With PET-OMat-S (machine-learned potential), we obtain for ZnSiO3 (Imm2) (+1% biaxial strain in the (010) plane) a strain energy of 2.767 meV/atom and a ⟨σ∥⟩ (tension positive) of 4.776 GPa.
Calculations on BaYMn2O5 (P4/mmm) (no spin) with DFT-PBEsol yield a density of states within about 0.2 eV of the Fermi energy of 1.295 states/eV per atom and a total energy relative to the ferromagnetically initialized calculation of 958.7 meV per Mn atom.
With MACE-MPA-0 (machine-learned potential), we obtain for LuB3O6 (C2, #5) a G_VRH of 23.60 GPa and a Young's modulus E in the Hill approximation of 64.97 GPa.
With DFT-PBE, we obtain for ordered AlSb0.25As0.75 (P-43m, #215) a lowest zone-centre optic mode frequency (negative when imaginary) of 84.75 cm-1.
With MACE-MPA-0 (machine-learned potential), we obtain for InB3P4 (P-43m, #215) a theoretical Vickers hardness (Hv, empirical model) of 6.481 GPa, an isotropic aggregate VP of 6.669 km/s, an aggregate shear-wave velocity VS of 3.358 km/s and an elastic Debye temperature θD of 456.8 K.
Calculations on a 2D sheet of TaSnS3Se (biaxial strain ε∥ = +1%) with PW91 yield a density of states within about 0.2 eV of the Fermi energy of 0.348 states/eV per atom, a strain energy of 1.527 meV/atom and an average in-plane stress σ2D (+ tensile, − compressive) of 0.677 N/m.
With DFT-PBE, we obtain for BaCaZr2O6 (P4/mmm, #123) a cell parameter a of 4.187 Å, a lattice constant c of 8.370 Å, a mass density of 5.159 g/cm³ and a mean NN distance of 2.250 Å.
Calculations on GdS (Fm-3m, #225) (+1.5% biaxial strain parallel to (11-20)) with DFT-PBEsol yield a magnetic moment per atom of 0.00 μB/atom.
With DFT-PBE, we obtain for cubic GaN a cell parameter a of 4.549 Å, a mass density of 5.907 g/cm³, a mean NN distance of 1.970 Å, a shortest bond length from Ga to its first coordination sphere of 1.970 Å and a longest Ga bond length in the first coordination shell of 1.970 Å. In the lab, it shows a = 4.52 Å (3C, 298 K) and a density of 6.095 g/cm³ (zincblende).
With PET-OMAD-S (machine-learned potential), we obtain for SO2 (P43212, #96) a G_VRH of 3.17 GPa, a Young's modulus E in the Hill approximation of 7.53 GPa, an elastic stiffness constant C11 of 6.65 GPa, an elastic stiffness constant C12 of 3.27 GPa, an elastic stiffness constant C13 of 2.19 GPa and an elastic stiffness constant C33 of 7.61 GPa.
With DFT-HSE06, we obtain for Rb3NaLi4S4 (P-43m) a computed smallest direct gap of 3.209 eV.
Calculations on a sheet of WMoS2Se2 (+0.8% uniaxial strain along a shortest lattice vector) with DFT-PBE yield an E_vac − E_CBM of 4.03 eV.
Calculations on Nb3Sn (Pm-3m) (+3.6% shear strain between [001] and [110]) with DFT-r2SCAN yield a density of states within about 0.2 eV of the Fermi energy of 0.934 states/eV per atom, a strain energy of 6.104 meV/atom and a τ of 3.066 GPa.
With rSCAN, we obtain for BN (F-43m) (remark: doubtful: it includes the strain energy of another functional's geometry) a ΔE (vs. P63/mmc phase) of 67.11 meV/atom.
With mBJ, we obtain for YLuSi2O7 (C2/m, #12) an electron effective mass m* of 2.15 m0.
Calculations on fluorite-type CoSi2 with PET-OMat-S (machine-learned potential) (remark: without LO-TO splitting) yield a highest-frequency Γ mode without LO–TO splitting of 342 cm-1.